DFT results

Task: estimate the v2-sregTM result for the orthorhombic CaMg₂Ir (001) surface (Cmcm, No. 63) (t_film = 12.0 Å).
Answer: workfunction 3.4 eV